DFT results

Crystal; Symmetry; System; Theory; Result; lab value
intermetallic Ba₆NiCu; P3̄1c; -; PET-OMat-S (machine-learned potential); enthalpy of formation 0.01 eV per atom; -
intermetallic IrCu; Pm3̄m; -; r²SCAN; "density ρ 16.48 g/cm^3; average nearest-neighbor distance 2.558 angstrom; cell length a 2.954 angstrom; avg. NN distance at the Cu site (8 neighbors) 2.558 angstrom"; -
intermetallic AuCuIn₂Bi₄; P3m1; (0001) biaxial strain, ε = +0.5%; PET-OMat-S (machine-learned potential); "strain energy 0.178 meV atom⁻¹; average in-plane stress (σxx + σyy)/2 (tensile > 0) 0.212 GPa"; -
intermetallic LiScRhPt; F4̄3m; -; r²SCAN; bulk modulus 132 GPa; -
C₄O₆; P2₁/c; -; rVV10; calculated minimum direct band gap 3.323 eV; -
chalcopyrite ZnGeP₂; I4̄2d; -; revM06; calculated minimum direct band gap 3.305 eV; smallest direct gap = 2.37 eV (chalcopyrite, 298 K)
BaZrPI; R3m; -; GGA-PBEsol; mean Fermi speed 2.255 10⁵ m/s; -
Nb3TeBr7; P3m1; -; rev-vdW-DF2; cell volume per atom 27.0 A^3/atom; -
Ge5C3; P-43m; -; GFN1-xTB (tight binding); "G_Hill 68.12 GPa; Hill Young's modulus EH 172.0 GPa; elastic modulus C11 193.1 GPa; elastic modulus C12 84.33 GPa; elastic modulus C44 79.20 GPa; Hill-averaged Poisson ratio 0.262"; -
Na2AlH5; P4/mmm; +1.2% biaxial strain in the (110) plane; GGA-PBEsol; "absorption edge at α = 10 μm⁻¹ 4.621 eV; spectral reflectance at 589 nm 9.817 %; refractive index at 589 nm 1.913; k at 589 nm 0.001; refractive index at 193 nm 2.358; k at 193 nm 1.715"; -
calcium iridium arsenide (Ca₂Ir₃As₄); P4mm; -; HSE; calculated bandgap 0.00 eV; -
Cu2In; Pnma; -; r²SCAN; cell volume per atom 14.8 A^3/atom; -